DFT (LDA) predicts that BiV$_{3}$Sb (R$\bar{3}$m) (remark: doubtful: the cell and its end members may not have kept one structure) has a mixing energy relative to V$_{3}$Sb$_{2}$ and V$_{3}$Bi$_{2}$ in the R$\bar{3}$m structure of 24.69 meV/atom.